Calculated properties

Task: estimate the optB88-vdW on rev-vdW-DF2 geometries result for an ordered monolayer of the thiol C11H24OS (R-SH → RS* + ½ H2, R = 11-hydroxyundecyl) on clean Ru(0001) single-crystal surface (3.97 molecules per nm², 1 per cell) (remark: this kind of calculation missed its lab check; such changes were mostly too negative; noisy by about 0.05 eV).
Answer: change in work function after coating (Δφ) -2.88 eV

Task: estimate the optB88-vdW on rev-vdW-DF2 geometries result for an ordered monolayer of the thiol C4H10S (R-SH → RS* + ½ H2, R = butyl) on bare Cu(111) (4.55 molecules per nm², 1 per cell) (remark: this kind of calculation missed its lab check; without the metal adatoms that real thiolates bind; such changes were mostly too negative; noisy by about 0.05 eV).
Answer: change in work function after coating (Δφ) -1.10 eV

Task: estimate the optB88-vdW on rev-vdW-DF2 geometries result for an ordered monolayer of the sulfonic acid C12H26O3S (R-SO3H → RSO3* + H*, R = dodecyl, H* on a surface anion) on pristine (001) facet of monoclinic-phase HfO2 (2.53 molecules per nm², 2 per cell) (remark: this kind of calculation missed its lab check; such changes were mostly too negative; includes a rearrangement of the surface).
Answer: work function shift ΔΦ on coating (vacuum-level step, excluding band bending) -1.35 eV

Task: estimate the r2SCAN+rVV10 on rev-vdW-DF2 geometries result for an ordered monolayer of the alcohol C12H26O (R-OH → RO* + H*, R = dodecyl, H* on a surface anion) on bare anatase TiO2(101) (2.58 molecules per nm², 1 per cell) (remark: this kind of calculation missed its lab check; such changes were mostly too negative; protons moved, so the layer isn't quite the equation's product).
Answer: work function shift ΔΦ on coating (vacuum-level step, excluding band bending) -1.38 eV

Q: What does BEEF-vdW on rev-vdW-DF2 geometries give for an ordered monolayer of the thiol C2H6S (R-SH → RS* + H*, R = ethyl, H* on a surface anion) on clean Cu2O(111) surface (4.84 molecules per nm², 3 per cell) (remark: this kind of calculation missed its lab check; such changes were mostly too negative; a non-stoichiometric surface may be more stable; the molecules pull a cation off the surface, and may etch it)?
A: The work function shift ΔΦ on coating (vacuum-level step, excluding band bending) is -1.39 eV.

Task: estimate the rev-vdW-DF2 result for an ordered monolayer of the thiol C18H38S (R-SH → RS* + ½ H2, R = octadecyl) on clean TiN(100) surface (4.48 molecules per nm², 2 per cell) (remark: this kind of calculation missed its lab check; such changes were mostly too negative).
Answer: change in work function after coating (Δφ) 0.87 eV

Q: What does optB88-vdW on rev-vdW-DF2 geometries give for an ordered monolayer of the sulfonic acid C12H26O3S (R-SO3H → RSO3* + H*, R = dodecyl, H* on a surface anion) on pristine (-111) facet of monoclinic-phase ZrO2 (2.25 molecules per nm², 1 per cell) (remark: this kind of calculation missed its lab check; such changes were mostly too negative)?
A: The work function shift ΔΦ on coating (vacuum-level step, excluding band bending) is -1.08 eV.

Q: What does BEEF-vdW on rev-vdW-DF2 geometries give for an ordered monolayer of the phosphonic acid C12H27O3P (R-PO(OH)2 → RPO3H* + ½ H2, R = dodecyl) on clean W(110) single-crystal surface (3.54 molecules per nm², 1 per cell) (remark: this kind of calculation missed its lab check; such changes were mostly too negative)?
A: The change in work function after coating (Δφ) is -2.06 eV.

Q: What does rev-vdW-DF2 give for an ordered monolayer of the aminosilane C22H49NSi (O-H* + R-SiMe2(NMe2) → O-SiMe2R* + HNMe2, R = octadecyl) on OH-covered (0001) face of α-Al2O3 bearing 15.3 bridging OH groups per square nanometre (2.04 molecules per nm², 2 per cell) (remark: this kind of calculation missed its lab check; such changes were mostly too negative)?
A: The work function shift ΔΦ on coating (vacuum-level step, excluding band bending) is 0.34 eV.

Q: What does BEEF-vdW on rev-vdW-DF2 geometries give for an ordered monolayer of the thiol C4H10S (R-SH → RS* + H*, R = butyl, H* on a surface anion) on bare wurtzite ZnO(10-10) (2.98 molecules per nm², 1 per cell) (remark: this kind of calculation missed its lab check; such changes were mostly too negative)?
A: The work function shift ΔΦ on coating (vacuum-level step, excluding band bending) is -1.43 eV.

Q: What does rev-vdW-DF2 give for an ordered monolayer of the aminosilane C10H17NSi (O-H* + R-SiMe2(NMe2) → O-SiMe2R* + HNMe2, R = phenyl) on SiO2(101) (α-cristobalite, 4.9 single Si-OH/nm²) (2.45 molecules per nm², 2 per cell) (remark: this kind of calculation missed its lab check; such changes were mostly too negative)?
A: The work function shift ΔΦ on coating (vacuum-level step, excluding band bending) is -0.80 eV.

Task: estimate the r2SCAN+rVV10 on rev-vdW-DF2 geometries result for an ordered monolayer of the carboxylic acid C19H38O2 (R-COOH → RCOO* + H*, R = octadecyl, H* on a surface anion) on bare monoclinic WO3(001) (1.84 molecules per nm², 1 per cell) (remark: this kind of calculation missed its lab check; such changes were mostly too negative; protons moved, so the layer isn't quite the equation's product).
Answer: work function shift ΔΦ on coating (vacuum-level step, excluding band bending) -1.31 eV